First-principles data

fcc Ar [Fm-3m, cubic], 1.5 GPa by r2SCAN meta-GGA -> harmonic mean of the directional hole effective masses 2.194 m_0
C6HF2N3O6 [C2, monoclinic] by rVV10 (remark: doubtful) -> harmonic mean of the directional hole effective masses 3.755 m_0
Mo2VReS8 [Imm2, orthorhombic], biaxially strained by +1.2% in the (010) plane by rev-vdW-DF2 -> harmonic mean of the directional hole effective masses 0.817 m_0, E(ε) − E(0) 3.967 meV per atom, average in-plane stress (σxx + σyy)/2 (tensile > 0) 3.115 GPa
RbYIn2I6 [R3] by HLE17 -> harmonic mean of the directional hole effective masses 1.065 m_0
Kr [Fm-3m, cubic], 4 GPa by rVV10 (remark: doubtful) -> harmonic mean of the directional hole effective masses 1.052 m_0
LuSiO [R-3m, rhombohedral] by r2SCAN meta-GGA -> harmonic mean of the directional hole effective masses 0.614 m_0, median photon energy of the optical transitions 4.178 eV
LaLuAl2O6 [P4/mmm] by OFR2 -> harmonic mean of the directional hole effective masses 0.827 m_0
Ne [Im-3m, cubic] by r2SCAN+D3(BJ) (remark: doubtful: two programs disagree under rVV10) -> harmonic mean of the directional hole effective masses 5.631 m_0